HISS run on ordered CeMnSi0.25Ge0.75 (I4mm, No. 107) finished: computed band gap = 0.00 eV
PBEsol run on ordered In0.25Ga0.75P0.25Sb0.75 (P3m1, No. 156), ε_[0001] = -1%, uniaxial finished: lowest optical phonon at the zone centre (negative if imaginary) = 27.08 cm⁻¹
GFN1-xTB (tight binding) run on ordered In0.6Ga0.2Al0.2N (R3m, No. 160), +3% biaxial strain parallel to (10-10) finished: volume = 15.8 Å³/atom
PBEsol run on Sr2AlO4 (I4/mmm) finished: elastic constant C44 = 54.81 GPa, Poisson's ratio (Hill average) = 0.288, longitudinal speed of sound in a polycrystal = 6.380 km/s, transverse speed of sound in a polycrystal = 3.483 km/s, elastic Debye temperature = 496.5 K